Crystal	Space group	Functional	Spectral width of the transparent region above the lowest plasmon frequency [eV]	Energy width of the hyperbolic regime [eV]	C*_ab	L* value	a* value	CIE b*
Cs2LiCu5Se6	P4_2/nnm	r2SCAN meta-GGA	0.00	0.00	25	35	24	-6
SrNiH3	Pm-3m	r2SCAN meta-GGA	0.17	0.00	19	43	-8	-18
Na4Li7MgSn4	P-43m	r2SCAN meta-GGA	0.00	0.00	28	57	-3	-27
Zr5N6	C2/m	r2SCAN meta-GGA	0.33	0.00	23	46	2	-23
Mo4C15O3N4Cl8	Amm2	r2SCAN meta-GGA	0.21	1.92	27	53	27	-1
Ac4AsS3	I4/mmm	r2SCAN meta-GGA	0.18	0.00	43	42	43	3
BaSr2BiF4	P4mm	r2SCAN meta-GGA	1.38	1.81	54	54	39	37
In4Ge4O13F	F-43m	r2SCAN meta-GGA	3.98	0.00	11	33	-4	-10
Sr4V3O10	I4/mmm	r2SCAN meta-GGA	1.35	0.14	15	44	-1	-15
CaPr3Te4	Pm-3m	r2SCAN+rVV10	0.00	0.00	24	37	14	-20
Ba5CaP3	P31m	r2SCAN meta-GGA	0.00	0.43	2	56	1	-2
Ca2Te5Cl2	Cmcm	r2SCAN meta-GGA	0.00	3.24	4	86	-2	4
Y4AsTe3	Pm-3m	r2SCAN meta-GGA	0.00	0.00	11	50	-3	-11
Be12SiB6	P1	r2SCAN meta-GGA	0.00	0.00	55	56	52	16
ZnSc8Hf6N15	R-3m	r2SCAN meta-GGA	0.75	0.00	62	43	61	-5
Sc3S4	I4/mmm	r2SCAN meta-GGA	0.04	0.16	13	54	-11	-7
Cu3Zn2S5	R3m	r2SCAN meta-GGA	0.41	0.12	59	45	57	15
MgTaN2	I41/amd	r2SCAN meta-GGA	0.16	1.25	42	74	16	38